We ran ωB97M-V//ωB97X-D3(BJ) on gaseous LaMeCl2 (name: dichloro(methyl)lanthanum) and found that its cation relaxation energy (E<sub>relaxed</sub> − E<sub>neutral</sub> geometry) is -0.83 eV and its energy of the relaxed anion relative to the anion at the neutral geometry is -0.08 eV.